Computed values

* Zn5Se2Te3 in R3m: PET-OMAD-S+D3(BJ) (machine-learned potential) lowest zone-center optical phonon frequency (negative if imaginary) 30.02 cm⁻¹, average lattice thermal conductivity at 300 K 9.963 W/m-K, κ_lat ⊥ c at 300 K 10.69 W/m-K, c-axis lattice thermal conductivity at 300 K 8.509 W/m-K, average κL at 300 K (isotopically pure) 10.32 W/m-K
* Zr3SiSe in Cmcm: PBEsol bulk modulus 126 GPa